First-principles data

PbZnTe2 in P3m1, keeping the PbCdTe2 lattice / HSE06 / calculated energy band gap: 1.28 eV
Ni2GeSi in P4/mmm / r²SCAN / calculated energy band gap: 0.00 eV